{"compound": "PtRh2Zn4", "space_group": "I4/mmm", "method": "r2SCAN", "nearest neighbours (Pt–Zn) [Å]": 2.57, "nearest neighbours (Rh–Zn) [Å]": 2.57}
{"compound": "MoP2V", "space_group": "Imm2", "method": "r2SCAN", "nearest neighbours (V–P) [Å]": 2.40, "nearest neighbours (Mo–P) [Å]": 2.44}
{"compound": "AuNi2Ti2", "space_group": "P4/mbm", "method": "r2SCAN", "nearest neighbours (Ni–Ni) [Å]": 2.43, "nearest neighbours (Ti–Ni) [Å]": 2.47, "nearest neighbours (Ni–Au) [Å]": 2.67}
{"compound": "Al2MgSrZn2", "space_group": "P-3m1", "method": "r2SCAN", "nearest neighbours (Zn–Al) [Å]": 2.56, "nearest neighbours (Mg–Al) [Å]": 2.96, "nearest neighbours (Sr–Zn) [Å]": 3.42}
{"compound": "BCCoPu", "space_group": "P4/nmm", "method": "r2SCAN", "nearest neighbours (B–C) [Å]": 1.58, "nearest neighbours (Co–B) [Å]": 2.06, "nearest neighbours (Pu–C) [Å]": 2.38}
{"compound": "C6H2N6O2", "space_group": "P21/c", "method": "r2SCAN+rVV10", "nearest neighbours (H–N) [Å]": 1.02, "nearest neighbours (C–O) [Å]": 1.22, "nearest neighbours (N–N) [Å]": 1.31, "nearest neighbours (C–N) [Å]": 1.33}
{"compound": "Au4Cu2Y", "space_group": "I4/mmm", "method": "r2SCAN", "nearest neighbours (Cu–Cu) [Å]": 2.59, "nearest neighbours (Au–Au) [Å]": 2.76, "nearest neighbours (Y–Au) [Å]": 2.92}
{"compound": "Cs3Cu2P2Rb", "space_group": "Pm", "method": "r2SCAN+rVV10", "nearest neighbours (Cu–P) [Å]": 2.22, "nearest neighbours (Rb–Cu) [Å]": 3.52, "nearest neighbours (Cs–Cu) [Å]": 3.53}
{"compound": "FeGaMn", "space_group": "P63/mmc", "method": "r2SCAN", "nearest neighbours (Mn–Ga) [Å]": 2.44, "nearest neighbours (Fe–Fe) [Å]": 2.55}
{"compound": "CaPtSr2", "space_group": "Cmcm", "method": "r2SCAN+rVV10", "nearest neighbours (Ca–Pt) [Å]": 2.88, "nearest neighbours (Sr–Pt) [Å]": 3.18}
{"compound": "As4OsSi4", "space_group": "P1", "method": "r2SCAN", "nearest neighbours (Os–Si) [Å]": 2.33, "nearest neighbours (Si–As) [Å]": 2.33}
{"compound": "MgBe13", "space_group": "Fm-3c", "method": "r2SCAN", "nearest neighbours (Be–Be) [Å]": 2.12, "nearest neighbours (Mg–Be) [Å]": 2.97}
{"compound": "AsNaO5Pd", "space_group": "C2/c", "method": "r2SCAN", "nearest neighbours (As–O) [Å]": 1.70, "nearest neighbours (Pd–O) [Å]": 1.95, "nearest neighbours (Na–O) [Å]": 2.21}
{"compound": "HO4RbS", "space_group": "P21/c", "method": "r2SCAN", "nearest neighbours (H–O) [Å]": 1.01, "nearest neighbours (S–O) [Å]": 1.45, "nearest neighbours (Rb–O) [Å]": 2.91}
{"compound": "MnU6", "space_group": "I4/mcm", "method": "r2SCAN", "nearest neighbours (U–U) [Å]": 2.60, "nearest neighbours (Mn–Mn) [Å]": 2.67}
{"compound": "AuPdSc2", "space_group": "P4/mmm", "method": "r2SCAN", "nearest neighbours (Sc–Pd) [Å]": 2.87, "nearest neighbours (Sc–Au) [Å]": 2.92}
{"compound": "BaZn5", "space_group": "Pnma", "method": "r2SCAN", "nearest neighbours (Zn–Zn) [Å]": 2.55, "nearest neighbours (Ba–Zn) [Å]": 3.36}
{"compound": "BaCaCl6Sn", "space_group": "P-31c", "method": "r2SCAN+rVV10", "nearest neighbours (Ca–Cl) [Å]": 2.73, "nearest neighbours (Sn–Cl) [Å]": 2.83, "nearest neighbours (Ba–Cl) [Å]": 3.07}
{"compound": "As2Ce2O9", "space_group": "Cmce", "method": "r2SCAN", "nearest neighbours (As–O) [Å]": 1.66, "nearest neighbours (Ce–O) [Å]": 2.07}
{"compound": "CoNiPdPt", "space_group": "I-4m2", "method": "r2SCAN", "nearest neighbours (Co–Pd) [Å]": 2.61, "nearest neighbours (Co–Pt) [Å]": 2.61, "nearest neighbours (Ni–Pd) [Å]": 2.61}
{"compound": "LaNiSb", "space_group": "P63mc", "method": "r2SCAN", "nearest neighbours (Ni–Sb) [Å]": 2.54, "nearest neighbours (La–Ni) [Å]": 3.27}
{"compound": "AgCuF8Sr2", "space_group": "P-1", "method": "r2SCAN", "nearest neighbours (Cu–F) [Å]": 1.89, "nearest neighbours (Ag–F) [Å]": 2.09, "nearest neighbours (Sr–F) [Å]": 2.45}
{"compound": "MgZrInAl", "space_group": "Pmmm", "method": "r2SCAN", "nearest neighbours (Mg–In) [Å]": 3.00, "nearest neighbours (Zr–Al) [Å]": 3.00}
{"compound": "N8Na4Nb3Ta", "space_group": "R-3m", "method": "r2SCAN", "nearest neighbours (Ta–N) [Å]": 2.10, "nearest neighbours (Nb–N) [Å]": 2.11, "nearest neighbours (Na–N) [Å]": 2.49}